Simulation summary

compound, case, theory, remark, result
solid Zr(mmp)2(OtBu)2, "molecular crystal, space group P212121, 4 formula units per primitive cell, an ordered model of a disordered crystal", r2SCAN-D4//rev-vdW-DF2, the same calculation in rev-vdW-DF2 missed its lab check on differences between like compounds, "sublimation energy at 0 K without ZPE 115.5 kJ mol⁻¹; subl. enthalpy (298 K, ΔE_static − 2RT approximation) 110.6 kJ mol⁻¹; dispersion component (D4) of the static energy of sublimation 79.1 kJ mol⁻¹"
reaction 2 MoOCl4(g) + 7/6 Si3H8(g) → MoSi2(s) + MoO2Cl2(g) + 3/2 SiCl4(g) + 14/3 H2(g), -, CCSD(T) with measured sublimation enthalpies and rev-vdW-DF2's formation energy of the solid, -, reaction enthalpy at 298 K -8.09 eV
"Si0.5Ge0.5(100)-(2×1), each dimer atom carrying one H, after 3.3 HCl per nm² have adsorbed", surface unit cell of 1.23 nm², r2SCAN+rVV10, "a rebuilt layer, which a real surface needn't reach; from a provisional projection; one random arrangement of the alloy", "average ICOHP of intact back bonds to Ge and Si before modification, for surface Si that bonds to 1 added H -5.41 eV; mean ICOHP of the retained back-bonds between surface Si bound to 1 newly introduced H and its Ge and Si neighbours, following modification -5.50 eV"
amorphous In-Zn oxide (In:Zn = 1:2), "O atom (bonded to 3 In and 1 Zn; 2.65 Å from the defect) at an O vacancy holding one H (charge -1; as H on metal; the missing O was bonded to 2 In and 2 Zn; nearest metals Zn at 1.9 Å, Zn at 2.0 Å, In at 2.2 Å, In at 2.4 Å and Zn at 3.3 Å)", r²SCAN, "such values missed their lab check; a learned potential made the glass; it may ionize in a larger cell; metals trap two of the electrons, and in HSE06 such forms are almost never as stable as charge +1", ¹⁷O quadrupolar coupling constant C_Q 3.19 MHz; asymmetry ηQ of the quadrupole coupling tensor 0.52